{"formula": "SiC:H glass (20 at.% Si, 54 at.% C and 26 at.% H, 1.998 g/cm3)", "xc": "r²SCAN+rVV10", "remark": "a learned potential made the glass", "harmonic heat capacity (100 K) [J/(g K)]": 0.225, "harmonic heat capacity (150 K) [J/(g K)]": 0.401, "harmonic heat capacity (200 K) [J/(g K)]": 0.571, "harmonic heat capacity (250 K) [J/(g K)]": 0.728, "harmonic heat capacity (300 K) [J/(g K)]": 0.869, "harmonic heat capacity (400 K) [J/(g K)]": 1.10}
{"formula": "glassy FeHfB (atomic ratio Fe:Hf:B = 65:19:16)", "xc": "r2SCAN", "remark": "a learned potential made the glass", "harmonic heat capacity (500 K) [J/(g K)]": 0.330, "harmonic heat capacity (600 K) [J/(g K)]": 0.335}
{"formula": "GeTeSe glass (atomic ratio Ge:Te:Se = 35:17:48)", "xc": "r²SCAN+rVV10", "remark": "a learned potential made the glass", "harmonic heat capacity (500 K) [J/(g K)]": 0.288, "harmonic heat capacity (600 K) [J/(g K)]": 0.290}
{"formula": "amorphous Si64Al36 oxynitride with 52% N", "xc": "r²SCAN+rVV10", "remark": "a learned potential made the glass", "harmonic heat capacity (500 K) [J/(g K)]": 0.977, "harmonic heat capacity (600 K) [J/(g K)]": 1.04}